Calculated properties

[r2SCAN+rVV10] bare bixbyite In2O3(111), ligand transfer O* + SOBr2 → O-SOBr* + Br*, which hands Br to a top In atom (originally bonded to 5 O), 1.78 nm² cell: Br-In separation at the saddle point (bond formed in the reaction) = 2.83 Å, S-O separation at the saddle point (bond formed in the reaction) = 1.91 Å, r(S-Br) at the TS, bond broken = 2.53 Å, lower bound on the barrier's imaginary frequency along the reaction coordinate at the transition state = 102 cm-1